At the BLYP level, Cl substituting for O (3-fold site) in SrTi2Nb2O6 (Cmmm) (1 in 18) (remark: doubtful: it includes the strain energy of another functional's geometry) shows a substitution energy E$_{sub}$ of 3.16 eV.